Computed values

Crystal & Symmetry & Case & Method & Result \\
\hline
WMo3S8 & Imm2 & +1.8% shear strain between [100] and [001] & PBE+D3(BJ) & direction-averaged hole mass m$_h$ (harmonic mean) 0.699 m₀; strain-induced change in total energy 1.603 meV/atom; shear stress τ 1.643 GPa \\
MnFeNi$_6$ & P4/mmm, No. 123 & - & PBE & mean density of states in a window of roughly ±0.2 eV centred on E$_F$ 0.736 states/eV per atom; DOS spin polarization near E$_F$ -32.47 %; maximum spin magnetic moment on a single atom 3.146 Bohr magnetons \\